First-principles data

We ran rev-vdW-DF2//r2SCAN+rVV10 on the reaction Hf(NMe2)4 → Hf(NMe2)3* + NMe2* (Hf(NMe2)4 = tetrakis(dimethylamido)hafnium) on pristine Ru(0001) (slab cell with a surface area of 1.01 nm²) (remark: not checked against measurements) and found that its reaction energy (from the separated reactants to the adsorbed products) is -3.24 eV.
When the surface step CCHCHC(O)CHC* + O* → CCHC(O)CHCC* + OH* on the (110) face of molybdenum is calculated with r2SCAN+rVV10//rev-vdW-DF2 (remark: not checked against measurements), the reaction energy (each species adsorbed separately) is 1.02 eV.